DFT results

r2SCAN with HSE06 band edges predicts that P on As's site in zinc-blende GaAs [F-43m] has an only stable charge of 0.00 e. GGA-PBEsol predicts that the Σ5 (310)[001] symmetric tilt coincidence-site-lattice boundary in CsCl-type IrAl with W occupying the Ir site (one segregated atom for every 0.85 nm² of boundary) (remark: not checked against measurements) has a segregation energy from a substitutional site in bulk IrAl (negative if bound) (most stable site) of -0.47 eV. transition-state theory on ωB97M-V//r2SCAN+rVV10 with a CCSD(T) cluster correction predicts that the reaction Ge2H6(g) → GeH3* + GeH3* (dissociative adsorption; GeH3 goes to the Si atom and GeH3 to the C atom) at the two atoms of one dimer (bare Si and bare C) on hydrogen-passivated (2×1) reconstruction of the silicon (001) surface, outside the reaction site (2.36 nm² slab cell) (remark: r2SCAN+rVV10 missed its lab check on barriers) has a log10 of the rate of crossing the barrier in s⁻¹ (from the gas at 1 Torr, per free site, 400 °C) of -0.9, a log10 of the rate of crossing the barrier in s⁻¹ (from the gas at 1 Torr, per free site, 600 °C) of -0.3, a log10 of the rate of crossing the barrier in s⁻¹ (from the gas at 1 Torr, per free site, 800 °C) of 0.2, a log10 of the rate of crossing the barrier in s⁻¹ (from the gas at 1 Torr, per free site, 1000 °C) of 0.5, a log10 of the rate constant of crossing the barrier in s⁻¹ (from the adsorbed state, 400 °C) of 7.6 and a log10 of the rate constant of crossing the barrier in s⁻¹ (from the adsorbed state, 600 °C) of 8.7. r2SCAN+rVV10 gives the reaction SiH4(g) → SiH3* + H* (dissociative adsorption) at two bonded surface atoms (bare Si and bare Si) on otherwise hydrogen-covered silicon (110) surface (1.25 nm² slab cell) (remark: this method missed its lab check on barriers) an activation barrier (from the adsorbed state) of 0.33 eV, a transition-state energy (relative to the separated reactants) of -0.03 eV, a reverse barrier of 2.33 eV and an overall barrier (largest rise from any state to a later one) of 0.33 eV. LAK on r2SCAN geometries predicts that an O atom (bonded to 2 In and 2 Zn; 3.68 Å from the defect) at an O vacancy holding one H (charge +1; as H on metal; the missing O was bonded to 3 In and 1 Zn; nearest metals Zn at 1.8 Å, In at 2.2 Å, In at 2.3 Å, In at 2.5 Å and Zn at 3.0 Å) in amorphous InGaZnO4 (remark: such values missed their lab check; a learned potential made the glass) has a quadrupole coupling C_Q of ¹⁷O of -2.77 MHz. r2SCAN+rVV10 gives a rutile cell of 8 TiO₂ formula units in which 1 Al and 1 Ta occupy Ti sites (lowest-energy config. found, (110) film, ε_biaxial = -2%, SG Cm) (remark: not checked against measurements; for one orientation of the dopants) a calculated band gap of 2.41 eV. GGA-PBEsol predicts that the 180° domain wall on (110) in polar orthorhombic (Pca21) HfO₂ (a twin that exchanges a and b, by the operation (b,-a,-c)) (remark: not checked against measurements; the cell's two walls differ) has a wall energy of 523.5 mJ/m² and a barrier for the whole wall to move one step (with oxygen staying in its cation tetrahedron) of 126.3 mJ/m². transition-state theory on rev-vdW-DF2//r2SCAN+rVV10 gives the reaction Te (adatom) + P (top layer) → Te (top layer) + P (adatom) (an adatom's exchange into the top layer) on clean GaP(110) (1.25 nm² cell) (remark: not checked against measurements; a lower path may exist) a log10 of the rate constant of crossing the barrier in s⁻¹ (400 °C) of 0.0, a log10 of the rate constant of crossing the barrier in s⁻¹ (550 °C) of 2.3 and a log10 of the rate constant of crossing the barrier in s⁻¹ (700 °C) of 4.0. harmonic transition-state theory on rev-vdW-DF2 predicts that TaF₅* + SiCl₃* → TaF₄* + SiCl₃F* on TaSi₂(10-12) (Si termination) (remark: this method missed its lab check on barriers; further bonds break past the saddle) has a log10 of the forward rate constant in s⁻¹ (200 °C, per site at unit coverages) of 2.1, a log10 of the forward rate constant in s⁻¹ (300 °C, per site at unit coverages) of 3.8, a log10 of the forward rate constant in s⁻¹ (400 °C, per site at unit coverages) of 5.0 and a log10 of the backward rate constant in s⁻¹ (300 °C, per site at unit coverages) of 5.0. DFT-LDA predicts that a bilayer of α-In2Se3-type Ga2S3 (fourfold side up) on α-In2Se3-type Ga2S3 (fourfold side down) in AbBcA AbCcA stacking (sites lettered from the bottom, anions in capitals) (remark: not checked against measurements) has an energy relative to AbBcA BcAaB stacking of 64.41 meV per unit cell and an interlayer spacing between the facing atomic planes of 3.693 Å. CCSD(T)//ωB97X-D3(BJ) predicts that gas-phase dissociative attachment (e + Hf(OH)₄ → OH + Hf(OH)₃⁻) (remark: not checked against measurements) has a thermochemical threshold energy at 0 K of 5.11 eV. RPBE predicts that a single Mo adatom on C-covered Cu(100) (θ_C = 0.25 ML) (remark: not checked against measurements; the adatom is metastable, as it's lower once it enters or rearranges the surface; it may sink or react before it hops; the added element's arrangement is assumed) has a hopping diffusion barrier in the easiest direction of 1.734 eV.